DFT results

crystal & case & functional & magnetic moment summed over the atomic spheres of the GaF at 87.95 fs [μB] & magnetic moment summed over the atomic spheres of the GaF at 106.66 fs [μB] & magnetic moment summed over the atomic spheres of the GaF at 123.94 fs [μB] \\
\hline
rearranged form of bare β-Ga2O3(010), then modified (O replaced by 2 F: 0.7 per nm²) & recoil ejection of GaF from the surface, 16.23 eV recoil along the outward surface normal applied to GaF as a unit, bridging ligands included, 3 Ga-O and 1 F-Ga surface bonds, Ga 0.53 Å beneath the topmost atom, 1.37 nm² supercell, T = 0 K, single MD trajectory & r²SCAN molecular dynamics & 0.22 & 0.10 & 0.03 \\